Computed values

Calculations on the (101̄0) surface plane of Mg₂Pd₃Sb (magnesium palladium antimonide) [P3̄m1, #164] (11.7 Å film) with DFT (PBEsol) yield a surface energy of 1.2 J/m².
Calculations on the (110) surface of MnCo3Ga4 [P4/mmm] (7.9 Å film) with HSEsol (remark: doubtful: it includes the strain energy of another functional's geometry) yield a surface energy of 1.3 J/m².